Simulation summary

| compound | symmetry | case | theory | remark | result | measured |
|---|---|---|---|---|---|---|
| HgGeSe | Pmn21 | (100) surface, 11.6 Å film | HSE06 hybrid DFT | - | calculated E_g 0.52 eV | - |
| Au₃Pd₄Sc | I4/mmm | - | DFT (PBEsol) | - | frequency of the lowest Γ-point optical mode (negative values denote imaginary frequencies) 87.45 1/cm | - |
| Zn₆Ir₂Mg(112̄0) slab | R3̄m | thickness t = 10.9 Å | r2SCAN meta-GGA | - | density of states N(E) averaged over approximately E_F ± 0.2 eV 0.347 states/eV per atom | - |
| tellurium disulfide | C2 | Se substitutional on S (Se_S), 1 out of 16 | DFT-LDA | doubtful: it includes the strain energy of another functional's geometry | ΔE_sub 0.11 eV | - |
| rock-salt indium nitride | - | Cl substitutional on N (Cl_N), 1 out of 16 | HSE06 hybrid DFT | - | calculated widest band gap in the vicinity of the Fermi level 0.238 eV; calculated ε(lowest unoccupied) − ε(highest occupied) 0.000 eV | undoped InN (phase not stated): band gap 0.7 eV (approximate, revised value) |
| CoTi₃S₆ | R3̄ | - | r2SCAN meta-GGA | - | density of states N(E) averaged over approximately E_F ± 0.4 eV 0.509 states/eV per atom | - |
| AsOF | Pna2₁ | - | rVV10 | doubtful: it relaxed to a cell whose proportions differ from the given one's by over 8% | calculated widest band gap in the vicinity of the Fermi level 3.780 eV; calculated ε(lowest unoccupied) − ε(highest occupied) 3.780 eV | - |
| HfSTe | P2/m | - | r²SCAN+rVV10 | - | formation enthalpy -1.41 eV per atom | - |
| ZnNiCoGe(110) slab | F4̄3m | thickness t = 6.0 Å | r2SCAN meta-GGA | - | largest single-site spin moment (m_max) 1.480 Bohr magnetons | - |
| MoW₂NbS₈ | Pm | - | rVV10 | - | mean atomic volume 18.8 Å³/atom | - |
| Zr | Fm-3m | neutral Zr interstitial, 27-atom cell, from the pure elements | HSE06 hybrid DFT | doubtful: it includes the strain energy of another functional's geometry | formation energy E_f 3.97 eV | - |
| Cs2AuBr7 | I4/mmm | (100) surface, 11.9 Å film | BLYP | doubtful: it includes the strain energy of another functional's geometry | surface energy σ 0.08 J m⁻² | - |